Calculated properties

When ordered Al0.5In0.5Ni (#194) is calculated with SevenNet-0 (machine-learned potential), the formation energy per atom is -0.4 eV atom⁻¹.
We ran mBEEF on Ti2HfBa3O9 (#164) and found that its mean atomic volume is 13 Å³/atom.